Simulation summary

formula & space group & case & theory & remark & result \\
\hline
CaTh4(AsO4)6 & I-4m2 & - & r2SCAN & - & density 5.92 g cm⁻³; decomposition energy ΔE$_{d}$ (compound minus competing phases) 19 meV/atom; cohesion energy 5.65 eV atom⁻¹ \\
(110)-oriented Cd$_{2}$PCl surface & I$\bar{4}$2d & - & r2SCAN & - & surface energy γ 0.3 J/m^2 \\
(010)-oriented Co$_{3}$Rh$_{2}$Pd$_{4}$ surface & Cm & slab: large & r2SCAN & - & E$_{ad}$ of O using r²SCAN 0.50 eV \\
CaSnS$_{2}$ & R$\bar{3}$m & - & r2SCAN+rVV10 & - & volume 24 A^3/atom \\
TcSi$_{15}$N$_{32}$ & R$\bar{3}$ & - & r2SCAN & - & volume 7 A^3/atom \\
Cs2Ca6Au2PbSb3 & P4mm & - & r2SCAN+rVV10 & the magnetic order is undecided & maximum local moment m$_{max}$ 0.24 Bohr magnetons; saturation magnetization 0.02 T; magnitude of the spin polarisation of the Fermi-level density of states 36 % \\
(11$\bar{2}$0)-oriented LiBa$_{2}$Ag$_{16}$ surface & R3m & - & r2SCAN & - & surface energy γ 0.8 J/m^2 \\
LiNb$_{2}$O$_{5}$ & C2/m & - & a learned potential, on a structure that the potential relaxed and DFT didn't & - & equilibrium volume V$_{0}$ from ML force field relaxation only (no DFT relaxation) 11.23 A^3/atom; E$_{f}$ (MLIP energy and geometry, not DFT-relaxed) -2.692 eV atom⁻¹; ΔE$_{MLIP}$ vs. competing phases (MLIP-relaxed, not DFT-relaxed) 100 meV/atom \\